{"formula": "μ-Co7Nb6", "sg": "R-3m", "xc": "DFT-r2SCAN", "bulk modulus [GPa]": 201}